In2Al3P5 (R3m) | SevenNet-l3i5+D3(BJ) (machine-learned potential) | elastic tensor component C44 27.95 GPa | Hill-averaged Poisson ratio 0.292 | hardness (Vickers, empirical estimate) 5.163 GPa | longitudinal wave velocity of the polycrystalline aggregate 5.766 km s⁻¹ | isotropic aggregate V_S 3.127 km s⁻¹ | Debye temperature (elastic) 370.1 K